Computed values

MnAlB(010) surface [C2/m, No. 12], slab thickness = 8.7 Å | r²SCAN+rVV10 | total magnetic moment per atom 0.43 μB per atom
Cs4RuO4(001) surface [I4/m, No. 87], slab thickness = 11.8 Å | HSEsol (remark: not the ground state) | total magnetic moment per atom 0.22 μB per atom
Ti3Au5(110) surface [P4/mmm, No. 123], slab thickness = 12.0 Å | AM05 | total magnetic moment per atom 0.26 μB per atom
Ti2Co, (001) thin film, slab thickness ca. 10 Å, Miller indices {100} in the underlying cubic lattice, Nb substitution at the outermost Ti positions | DFT-PBEsol (remark: doubtful) | total magnetic moment per atom 0.42 μB per atom
hexagonal UPt3(0001) surface, slab thickness = 5.0 Å | DFT (LDA) | total magnetic moment per atom 0.37 μB per atom
PuCoC2(010) surface [Amm2, No. 38], slab thickness = 11.2 Å | DFT-PBEsol (remark: doubtful) | total magnetic moment per atom 1.21 μB per atom
SrMnNiGe2 [I-4m2, No. 119] | HSE12s | total magnetic moment per atom 0.76 μB per atom
TiNi8(101) surface [I4/mmm, No. 139], slab thickness = 12.7 Å | DFT-r2SCAN | total magnetic moment per atom 0.40 μB per atom
Ti6WO12(11-20) surface [R-3, No. 148], slab thickness = 9.0 Å | DFT-HSE06 | total magnetic moment per atom 0.21 μB per atom
KNa2CrO4(100) surface [I-42m, No. 121], slab thickness = 14.4 Å | r²SCAN+rVV10 | total magnetic moment per atom 0.12 μB per atom
Ti2In5, (100) thin film, thickness ≈ 10 Å, Ga substituted for the outermost In | DFT-r2SCAN | total magnetic moment per atom 0.34 μB per atom
MnFe2Ga [Immm, No. 71] | DFT-HSE06 | total magnetic moment per atom 2.15 μB per atom
MoWIn2O8 [P-1, No. 2] | DFT-PBEsol | total magnetic moment per atom 0.09 μB per atom
CrRh3 [Pm-3m, No. 221] | DFT-HSE06 | total magnetic moment per atom 0.47 μB per atom
HfZrVSe6 [R3, No. 146] | DFT (LDA) | total magnetic moment per atom 0.13 μB per atom
CeSbTe [P4/nmm, No. 129] | WC | total magnetic moment per atom 0.20 μB per atom
Fe3GaAl(10-11) surface [R-3m, No. 166], slab thickness = 12.5 Å | DFT-r2SCAN | total magnetic moment per atom 1.38 μB per atom
CsNiI3(10-10) surface [P6_3/mmc, No. 194], slab thickness = 13.7 Å | DFT-r2SCAN (remark: not the ground state) | total magnetic moment per atom 0.40 μB per atom
Ir4Co5(110) surface [I4/mmm, No. 139], slab thickness = 11.0 Å | HISS | total magnetic moment per atom 1.42 μB per atom
MnIr2Al4, (0001) thin film, roughly 13 angstroms thick, using the ordered phase's crystallographic axes, outermost aluminum atoms replaced by tin | DFT-PBEsol | total magnetic moment per atom 0.41 μB per atom
hexagonal perovskite RbCoCl3 [P63/mmc], (11-20) surface, 6.9 Å film | r²SCAN+rVV10 | total magnetic moment per atom 0.60 μB per atom
FePt2Ni6 [C2/m], (100) surface, 7.7 Å film | DFT-r2SCAN | total magnetic moment per atom 0.97 μB per atom
Ir2Co [I4/mmm, No. 139] | DFT-HSE06 | total magnetic moment per atom 0.56 μB per atom
Rh3Ni(111) surface [Pm-3m, No. 221], slab thickness = 4.3 Å | DFT-r2SCAN | total magnetic moment per atom 0.91 μB per atom